Ba5Ga5Sn [P-6m2], Pb substituting for Sn, 1 in 4 | GGA-PBEsol | substitution energy 0.21 eV
ScMnGe [P4/nmm] | GGA-PBEsol | atomic volume 16.1 Å3/atom
ZnSr2Ge2OS6 [P-42_1m] | DD-r2SCANH | calculated width of the largest electronic gap close to EF 4.232 eV | calculated gap between the highest occupied and lowest unoccupied levels 4.232 eV [observed: band gap 3.73 eV (tetragonal)]
Sc7GaN8 [C2/m], O substituting for N (site 2 of 4), 1 in 24 | SevenNet-l3i5 (machine-learned potential) | substitution energy -3.21 eV
PtSn2S2Se4 [P3m1], neutral Se monovacancy (V_Se) (site 4 of 4), supercell size: 36 atoms, reference: pure elements | rVV10 | ΔEf 0.96 eV
MoRbPO5Cl [P4/nmm] | GGA-PBEsol | atomic volume 17.4 Å3/atom
AuY5Se4 [I4/m], (100)-oriented surface, 9.0 Å thick film | r²SCAN | surface energy per unit area 1.02 J m⁻²
Al8CuPt2Rh [P422], Pt-site Ni (Ni_Pt) (next to 8 Al and 2 Cu), on 1 of 4 sublattice sites | BEEF-vdW (remark: doubtful: it includes the strain energy of another functional's geometry) | substitution energy 0.89 eV
3R-CuScO2, Sc-site Mn (Mn_Sc), on 1 of 13 sublattice sites | r²SCAN | total spin moment ms of the cell 4 Bohr magnetons | maximum spin magnetic moment on a single atom 3.729 Bohr magnetons
ullmannite-type IrSbS | GGA-PBEsol | calculated energy band gap 1.27 eV
chalcopyrite CuBS2, Cu-site Rh (Rh_Cu), on 1 of 8 sublattice sites | r²SCAN | unit cell dimension a 5.046 angstrom | cell parameter along the c axis 8.866 angstrom | average distance from the dopant site to its 4 nearest neighbors 2.268 angstrom | relative change in volume per atom 0.374 %
WVGeSi3 [Amm2], (010)-oriented surface, 9.0 Å thick film | GGA-PBEsol | WF 4.36 eV
W5Nb4 [I4/mmm], (100)-oriented surface, 9.6 Å thick film | r2SCAN+D3(BJ)-ATM (remark: doubtful) | density of states within about 0.2 eV of the Fermi energy 0.880 states/eV per atom
CoGe2 [C2/m], (100)-oriented surface, 14.4 Å thick film | r2SCAN+rVV10 | density of states within about 0.2 eV of the Fermi energy 0.473 states/eV per atom
CaVGe3 [P63/mmc], (10-10) surface, 10.6 Å film | HISS | WF 4.16 eV
Sc5Sb4Bi [Immm], neutral Sc monovacancy (V_Sc) (site 1 of 3), supercell size: 30 atoms, reference: pure elements | rMS-RPBEl (remark: doubtful: it includes the strain energy of another functional's geometry) | ΔEf 3.49 eV